Computed values

## B-Nb2O5 in C2/c, Ca on Nb's site
HSE results
remark: the host's gap is unsure
transition level (-3/-1) above Ev: 1.44 eV
transition level (-3/-1) below Ec: 2.64 eV

## rutile SnO2 in P42/mnm, Bi on Sn's site, net spin 1 μB at charge 0 and 0 μB at charge -1
HSE results
acceptor level (-1/0) above Ev: 2.50 eV
acceptor level (-1/0) below Ec: 0.36 eV

## β-gallia, vanadium-for-Ga substitution, Ga site, CN = 4 (O), d_avg = 1.84 Å, M = 0 μB (q = +2), 1 μB (q = +1), metastable at q = +1
HISS results
remark: this method missed its lab check
double donor level (+1/+2) above Ev: 2.11 eV
double donor level (+1/+2) below Ec: 3.28 eV

## ordered Ga0.25Al0.75P in P-43m, #215, B in an interstitial position, ordered alloy
G0W0@r2SCAN + r2SCAN relaxation energies results
remark: a lower state may be missing; an unsure finite-size correction; not converged with the cell's size; not checked against measurements
transition level (+1/+3) above Ev: 0.49 eV

## aluminium nitride, complex formed by a C-for-N substitution and a C-for-N substitution, most stable configuration of each charge state
DD-r2SCAN results
remark: the spin is unsure; not checked against measurements
transition level (0/+2) above Ev: 1.82 eV
pressure coefficient of ε(+2/0) − EV: -19 meV/GPa
linear pressure coefficient of E_CBM − ε(+2/0): 63 meV/GPa

## elemental silicon, complex formed by substitutional Pt and substitutional S, most stable configuration of each charge state
r²SCAN results
remark: the spin is unsure
donor level (0/+1) above Ev: 0.49 eV
pressure coefficient of ε(+1/0) − EV: -4 meV/GPa
linear pressure coefficient of E_CBM − ε(+1/0): -14 meV/GPa

## ordered Hf0.5Zr0.5O2 in Pc, #7, Sr-for-Hf substitution, M_tot = 1 μ_B at q = +1, M_tot = 0 μ_B at q = 0
DD-r2SCAN results
remark: the same atoms are lower as another defect; the host itself traps this carrier about as well
donor level (0/+1) above Ev: 1.08 eV
donor level (0/+1) below Ec: 5.25 eV

## zirconium orthosilicate in I41/amd, #141, Cu-for-Si substitution
r2SCAN with HSE06 band edges results
remark: less sure for a partly filled d or f shell; the host's gap may be too narrow; this method missed its lab check
donor level (0/+1) above Ev: 0.80 eV
donor level (0/+1) below Ec: 5.65 eV
acceptor level (-1/0) above Ev: 1.67 eV
acceptor level (-1/0) below Ec: 4.78 eV
double acceptor level (-2/-1) above Ev: 3.03 eV
double acceptor level (-2/-1) below Ec: 3.42 eV

## sapphire (aluminium oxide), complex formed by a C-for-O substitution and an Y-for-Al substitution, most stable configuration of each charge state
DD-r2SCAN results
remark: not checked against measurements
acceptor level (-1/0) above Ev: 5.16 eV
pressure coefficient of ε(0/-1) − EV: 12 meV/GPa
linear pressure coefficient of E_CBM − ε(0/-1): 38 meV/GPa

## hexagonal germanium oxide, Ag-for-Ge substitution
r2SCAN with HSE06 band edges results
remark: not converged with the cell's size; less sure for a partly filled d or f shell; the host's gap may be too narrow
triple donor level (+2/+3) above Ev: 1.66 eV
triple donor level (+2/+3) below Ec: 3.83 eV
transition level (0/+2) above Ev: 1.86 eV
transition level (0/+2) below Ec: 3.63 eV

## interstitial Cr atom in amorphous hydrogenated silicon carbonitride, a-SiCN:H, containing 39 at.% H, averaged over the lowest-energy site in each cell
DD-PBE0 on r2SCAN geometries results
remark: not checked against measurements; the glass is a bond-switching model
double donor level (+1/+2) above Ev: 2.13 eV
donor level (0/+1) above Ev: 2.68 eV

## hafnon (hafnium orthosilicate), Se-for-O substitution
G0W0@r2SCAN + r2SCAN relaxation energies results
remark: the host's gap may be too narrow; not converged with the cell's size; not checked against measurements
donor level (0/+1) above Ev: 2.53 eV

## adatom of N on free-standing monolayer ZrNCl (β)
rev-vdW-DF2 results
remark: the same atoms are lower as another defect; such values missed their lab check
donor level (0/+1) above Ev: 0.00 eV
donor level (0/+1) below Ec: 1.92 eV
(+1/0) transition level referenced to vacuum: -6.88 eV

## monoclinic ZrO2 in P21/c, F on O's site next to Nb on Zr's site, in its lowest form at each charge
HSE results
remark: the pair may not be bound; its two charges lie on unlike sites or axes; not checked against measurements
double donor level (+1/+2) above Ev: 3.52 eV
pressure coefficient of ε(+2/+1) − EV: 7 meV/GPa
linear pressure coefficient of E_CBM − ε(+2/+1): -11 meV/GPa

## 2H-MoSe2 in P63/mmc, Gd on Mo's site
DD-RSH-CAM results
remark: a charge may not be stable; this method missed its lab check; 4f levels left out
triple acceptor level (-3/-2) above Ev: 1.30 eV
triple acceptor level (-3/-2) below Ec: 0.09 eV

## rhombohedral lanthanum aluminum oxide in R-3c, #167, Au-for-La substitution
DD-RSH-CAM results
remark: spin-orbit coupling matters here, and is left out; less sure for a partly filled d or f shell; r2SCAN misplaces the host's 4f levels; a charge may not be stable; the host's gap may be too wide
transition level (-4/-3) above Ev: 6.25 eV
transition level (-4/-3) below Ec: 0.17 eV

## wurtzite GaN in P63mc, Ir on Ga's site, in its lowest form at each charge
r²SCAN results
remark: not checked against measurements
double donor level (+1/+2) above Ev: 0.97 eV
pressure coefficient of ε(+2/+1) − EV: -7 meV/GPa
linear pressure coefficient of E_CBM − ε(+2/+1): 43 meV/GPa

## orthorhombic Sb2Se3 in Pnma, Cl on Se's site, on the 4c site with 3 Sb neighbours at a mean 2.76 Å
HSE results
remark: a lower state may be missing; this method missed its lab check
transition level (-1/+1) above Ev: 1.26 eV
transition level (-1/+1) below Ec: 0.18 eV

## MgZnO2 in Pmc21, Pb on Mg's site, an ordered alloy
DD-RSH-CAM results
remark: spin-orbit coupling matters here, and is left out; the host's gap may be too wide
double donor level (+1/+2) above Ev: 2.88 eV
double donor level (+1/+2) below Ec: 2.85 eV
donor level (0/+1) above Ev: 3.38 eV
donor level (0/+1) below Ec: 2.35 eV

## MgZn3Se4 in P-43m, Ir on Mg's site, an ordered alloy
HSE results
remark: spin-orbit coupling matters here, and is left out; less sure for a partly filled d or f shell; the host's gap may be too narrow
donor level (0/+1) above Ev: 0.86 eV
donor level (0/+1) below Ec: 1.78 eV
acceptor level (-1/0) above Ev: 2.33 eV
acceptor level (-1/0) below Ec: 0.31 eV

## low quartz (silicon dioxide), complex formed by an Al-for-Si substitution and a Ge-for-Si substitution, total magnetic moment 2 μB for q = +1 and 1 μB for q = 0, metastable configuration at q = +1
HSE results
remark: the pair isn't bound at some charges
donor level (0/+1) above Ev: 0.05 eV
donor level (0/+1) below Ec: 7.77 eV

## normal spinel magnesium aluminum oxide, Zn in an interstitial position
r2SCAN with HSE06 band edges results
remark: a lower state may be missing; a charge may not be stable; the host's gap may be too narrow
transition level (-2/0) above Ev: 7.01 eV
transition level (-2/0) below Ec: 0.18 eV

## Fe_i in amorphous Si3N4, averaged over the lowest-energy site in each cell
PBEsol on r2SCAN geometries results
remark: not checked against measurements; a learned potential made the glass; the guest binds to a flaw of the glass in some cells; charge or spin leaves the guest in some cells; this method may prefer other sites
donor level (0/+1) above Ev: 1.42 eV

## interstitial W atom in hydrogenated amorphous silicon containing 10 at.% hydrogen, averaged over the lowest-energy site in each cell
HSE06 on r2SCAN geometries results
remark: not checked against measurements; a learned potential made the glass; charge or spin leaves the guest in some cells; an electronic state is unsure
double donor level (+1/+2) above Ev: 0.18 eV